Calculated properties

With HSE06, we obtain for a complex of a missing B atom and interstitial H (v_B–H_i) in BN (#216) (charge -1, spin 1/2, about Cs symmetry, nucleus: B with 4 N at 1.53 to 1.58 Å, 1.53 Å from the atom with the most spin, mean of 2 alike) (remark: in a test radical the isotropic part was over 25% off the all-electron value) a principal ¹¹B hyperfine coupling constant of smallest magnitude of -12.4 MHz, an intermediate-magnitude principal value of A(¹¹B) of -20.8 MHz, a ¹¹B hyperfine tensor eigenvalue of largest magnitude of -21.6 MHz and a core contribution to A_iso(¹¹B) of 1.86 MHz.

With HSE06, we obtain for a complex of substitutional B on the Si site and an O-on-N antisite (B_Si–O_N) in Si2N2O (#36) (charge -1, spin 1/2, about C1 symmetry, nucleus: B with 1 O at 1.44 Å, 2 N at 1.54 Å and 1 Si at 2.27 Å, part of the defect and with the most spin) (remark: this charge is never the stable one; in a test radical the isotropic part was over 25% off the all-electron value) a principal ¹¹B hyperfine coupling constant of smallest magnitude of 93.0 MHz, an intermediate-magnitude principal value of A(¹¹B) of 94.6 MHz, a ¹¹B hyperfine tensor eigenvalue of largest magnitude of 194 MHz and a core contribution to A_iso(¹¹B) of -44.2 MHz.